Crystal & Symmetry & System & Functional & Remark & Result & lab value \\
\hline
rhombohedral BiFeO$_3$ & No. 161 & +1.2% isotropic strain within the (0001) plane & WC & - & harmonic mean of the directional hole effective masses 2.951 m_0; maximum local spin moment 3.578 μ_B & unstrained BiFeO3 (R3c): ordered moment 3.75 μB (for Fe) \\
tetragonal ordered In$_{0.6}$Al$_{0.4}$P & No. 119 & - & DFT (PBEsol) & - & harmonic mean of the directional hole effective masses 0.231 m_0 & - \\
ScNbO4 & P21/c & - & vdW-DF & - & harmonic mean of the directional hole effective masses 1.005 m_0 & - \\
Sc4InN5 & R-3m & +1% biaxial strain in the (0001) plane & DFT (PBEsol) & - & harmonic mean of the directional hole effective masses 0.527 m_0; E$_{strain}$ 3.184 meV per atom; avg. in-plane stress (+ = tension) 4.585 GPa & - \\
ScInGaN3 & Imm2 & - & WC & - & harmonic mean of the directional hole effective masses 0.818 m_0 & - \\
double perovskite Rb$_2$AgSbCl$_6$ & - & - & r2SCAN+D3(BJ) & - & harmonic mean of the directional hole effective masses 0.384 m_0 & - \\
M'-YTaO4 & P2/c & -2.4% biaxial strain in the (001) plane & DFT (PBEsol) & - & harmonic mean of the directional hole effective masses 1.820 m_0; E$_{strain}$ 13.69 meV per atom; avg. in-plane stress (+ = tension) -7.543 GPa & - \\
Sn2Ge2SSe3 & Pm & +1.8% shear strain between [010] and [001] & mBJ & - & harmonic mean of the directional hole effective masses 0.417 m_0 & - \\
tetragonal SrCdF$_4$ & No. 123 & - & DFT-LDA & doubtful & harmonic mean of the directional hole effective masses 1.894 m_0 & - \\
orthorhombic ScSn$_2$BiO$_6$ & No. 44 & -3% isotropic strain within the (001) plane & DFT (PBE) & - & harmonic mean of the directional hole effective masses 0.915 m_0; E$_{strain}$ 15.63 meV per atom; avg. in-plane stress (+ = tension) -5.192 GPa & - \\
hexagonal Be$_2$YN$_2$Cl & No. 187 & +0.8% isotropic strain within the (0001) plane & DFT (PBE) & doubtful & harmonic mean of the directional hole effective masses 1.321 m_0 & - \\
tetragonal RbBr$_2$I & No. 123 & - & TPSS & doubtful & harmonic mean of the directional hole effective masses 0.158 m_0 & - \\
tetragonal ZrSi$_4$GeN$_8$ & No. 82 & +0.8% isotropic strain within the (001) plane & GFN1-xTB (tight binding) & doubtful & harmonic mean of the directional hole effective masses 6.940 m_0 & - \\
rhombohedral LaSc$_2$LuO$_6$ & No. 146 & - & DFT (PBE) & doubtful & harmonic mean of the directional hole effective masses 2.315 m_0 & - \\
monoclinic ordered Si$_{0.5}$Ge$_{2.5}$N$_4$ & No. 6 & - & GLLB-SC & doubtful & harmonic mean of the directional hole effective masses 5.501 m_0 & - \\
rhombohedral Li$_2$Sr$_6$SbAsO$_{12}$ & No. 148 & -0.8% isotropic strain within the (11-20) plane & r2SCAN meta-GGA & doubtful & harmonic mean of the directional hole effective masses 2.067 m_0 & - \\
Ca2SrP2O8 & R-3m & +3.6% uniaxial strain along [0001] & PBEsol+D3(BJ) & doubtful & harmonic mean of the directional hole effective masses 1.742 m_0 & - \\
monoclinic Hf$_2$ZrGeO$_8$ & No. 3 & - & DFT (PBE) & doubtful & harmonic mean of the directional hole effective masses 4.649 m_0 & - \\
GaAl3As3Sb & Cm & +3% shear strain between [001] and [010] & PBE+D3(BJ) & - & harmonic mean of the directional hole effective masses 0.190 m_0 & - \\
ferroelectric LiNbO$_3$ & No. 161 & at a pressure of 3 GPa & DFT (PBEsol) & doubtful & harmonic mean of the directional hole effective masses 1.775 m_0 & - \\
trigonal SnSi$_5$C$_6$ & No. 156 & - & DFT-LDA & - & harmonic mean of the directional hole effective masses 0.583 m_0 & - \\
orthorhombic TiSi$_3$O$_8$ & No. 65 & ε$_{biax}$ = -2.4% in the (100) plane, all other strains zero & DFT (PBEsol) & - & harmonic mean of the directional hole effective masses 1.456 m_0; E$_{strain}$ 24.76 meV per atom; avg. in-plane stress (+ = tension) -19.96 GPa & - \\
rhombohedral La$_2$GeBr$_2$ & No. 166 & - & r2SCAN+D3(BJ) & doubtful & harmonic mean of the directional hole effective masses 0.913 m_0 & - \\
Be3ZnSe4 & P-43m & - & DFT (PBE) & - & harmonic mean of the directional hole effective masses 0.368 m_0; shear modulus (VRH average) 43.90 GPa; Hill-averaged Young's modulus 109.0 GPa; elastic constant C$_{11}$ 112.3 GPa; elastic constant C$_{12}$ 49.51 GPa & - \\